Simulation summary

a single Ta adatom on W(110) under 1.5% of biaxial tension / r2SCAN+rVV10 / distance to the closest W atom at the transition state for the easiest surface hop: 2.46 Å / vertical distance above the clean surface's outermost atom at the saddle of the minimum-barrier hop: 1.95 Å / Bader charge at the transition state of the lowest-barrier hop: 0.32 e / absolute Hirshfeld spin moment of the adatom at the saddle point of the easiest hop: 0.00 Bohr magnetons